Compound & Space group & Case & Theory & Remark & Birefringence (n_e − n_o) & experiment \\
\hline
Mg2ZnO3 & P-3m1 & -3.6% uniaxial strain along [0001], other dimensions held & PBE & doubtful & -0.034 & - \\
cubic CsPbBr3 & Pm-3m & - & PBEsol & - & 0.000 & - \\
cubic CdS & F-43m & at 4 GPa & PBEsol & - & 0.000 & CdS (P63mc) at ambient pressure: size of the birefringence 0.014 (single crystal, at 550 nm) \\